Computed values

Task: estimate the DFT-PBEsol result for ZrCd in P4/mmm.
Answer: formation energy -0.16 eV per atom

Q: What does r2SCAN+rVV10 give for CsCu2S2 in Pnnm, #58?
A: The formation energy is -0.69 eV per atom.